Computed values

orthorhombic LaRuRh (#74) was studied in DFT (PBEsol) (remark: without LO-TO splitting), where its highest-frequency Γ mode without LO–TO splitting equals 260 cm-1.